DFT results

Ti_Zn-doped Zn2SnO4 (P4122) at 6.25% site fraction, 1.5×10²¹ Ti/cm³, neutral dopant in a periodic supercell, site coordinated by 6 O, undoped r2SCAN lattice parameters, site symmetry 2, without SOC | TASK on r2SCAN geometries (remark: not checked against measurements) | magnetic moment per impurity atom: 1.14 μB | site-projected magnetic moment of Ti: 0.99 μB | magnetization on the sites adjacent to Ti: -0.10 μB
heavily titanium-doped GaN (P63mc, 6.25% of the gallium replaced, 2.7×10²¹ dopant atoms/cm³), neutral dopants in periodic images, cell of undoped host at r2SCAN, C_s, no SOC | LAK on r2SCAN geometries (remark: not checked against measurements; another form is close in energy, and other methods may prefer it; dopant states pin the Fermi level, so the carrier count is an estimate) | magnetic moment per impurity atom: 0.95 μB | site-projected magnetic moment of Ti: 0.79 μB | magnetization on the sites adjacent to Ti: -0.04 μB
Ga-doped cubic ZnS (F-43m) with 3.12% of the Zn sites substituted (8.0×10²⁰ cm⁻³), periodic neutral impurities, r2SCAN lattice of the undoped host, spin-orbit coupling neglected | LAK on r2SCAN geometries (remark: not checked against measurements) | magnetic moment per impurity atom: 1 μB | site-projected magnetic moment of Ga: 0.34 μB | magnetization on the sites adjacent to Ga: 0.37 μB
Re-doped HfS2 (P3̅m1), 4.17% Re_Hf, 6.2×10²⁰ cm⁻³, layered bulk, neutral dopants in a periodic supercell, undoped r2SCAN+rVV10 lattice parameters, without SOC | LAK on r2SCAN+rVV10 geometries (remark: not checked against measurements) | magnetic moment per impurity atom: 3 μB | site-projected magnetic moment of Re: 2.32 μB | magnetization on the sites adjacent to Re: 0.16 μB
heavily silicon-doped AlN (P63mc, 2.78% of the aluminum replaced, 1.3×10²¹ dopant atoms/cm³), neutral dopants in periodic images, cell of undoped host at r2SCAN, C_s, no SOC | TASK on r2SCAN geometries (remark: not checked against measurements; another form is close in energy, and other methods may prefer it) | magnetic moment per impurity atom: 1 μB | site-projected magnetic moment of Si: 0.12 μB | magnetization on the sites adjacent to Si: 0.12 μB
diamond (Fd-3m) with Tl on 1.56% of the C sites (2.8×10²¹ cm⁻³), periodic array of neutral dopants, at the undoped r2SCAN lattice, no spin-orbit coupling | HSE06 on r2SCAN geometries (remark: not checked against measurements) | magnetic moment per impurity atom: 1 μB | site-projected magnetic moment of Tl: 0.18 μB | magnetization on the sites adjacent to Tl: 0.39 μB
2H-phase MoTe2 (P63/mmc) with 12.5% substitution of Ta for Mo (dopant density 1.6×10²¹ cm⁻³), layered bulk, neutral dopants in a periodic supercell, undoped r2SCAN+rVV10 lattice parameters, without SOC | LAK on r2SCAN+rVV10 geometries (remark: not checked against measurements) | magnetic moment per impurity atom: 0.35 μB
heavily manganese-doped GaN (P63mc, 2.78% of the gallium replaced, 1.2×10²¹ dopant atoms/cm³), periodically repeated neutral impurity with 3m point symmetry, at the pure host's r2SCAN lattice constants, SOC not included | LAK on r2SCAN geometries (remark: not checked against measurements) | magnetic moment per impurity atom: 4 μB | site-projected magnetic moment of Mn: 3.72 μB | magnetization on the sites adjacent to Mn: -0.05 μB